DFT results

La:ZrO2 in the antipolar Pbca phase, 12.5 cation% La, with compensating V_O on 3.12% of O sites, clamped to the polar phase's (001) plane at +2% biaxial strain, in its own lowest orientation, one quasi-random Zr28La4O62 cell / r2SCAN+rVV10 / effective coordination number of La 7.1 / mean bond length of La 2.440 Å / effective coordination number of Zr 6.4 / mean bond length of Zr 2.147 Å / effective coordination number of O 3.2 / mean bond length of O 2.159 Å